Simulation summary

* YInAl₂N₄ (yttrium indium aluminum nitride) (I4̄, No. 82): sX-LDA calculated widest gap near the Fermi level 2.585 eV, calculated gap between filled and empty levels 2.585 eV